Calculated properties

HISS gives Ca incorporated on the Hf sublattice in monoclinic hafnium(IV) oxide (net spin 1 μB at charge -1 and 0 μB at charge -2) (remark: one charge is never the lowest (negative U); from an extrapolated curve; such barriers missed their lab check, and real ones can be far lower) a Marcus capture barrier (electron capture at charge -1) of 2.30 eV. r²SCAN gives Zn on Si's site in diamond cubic Si (Fd-3m) (net spin 2 μB at charge 0 and 1 μB at charge -1) (remark: the spin is unsure; the carrier changes its orbital on the way; such barriers missed their lab check, and real ones can be far lower) a Marcus capture barrier (electron capture at charge 0) of 1.77 eV and a Marcus capture barrier (hole capture at charge -1) of 0.17 eV.